With optB88-vdW//rev-vdW-DF2, we obtain for CH₃OH(ads) → CH₂OH(ads) + H(ads) on Ir(211) with 1.6 nm⁻² of preadsorbed hexafluoroacetylacetonate (1.82 nm² cell, hfac: hexafluoroacetylacetonate) (remark: the same calculation in rev-vdW-DF2 missed its lab check on clean surfaces' barriers; any barrier to entering the layer is left out) an apparent activation energy relative to the gas-phase reactant of -0.84 eV.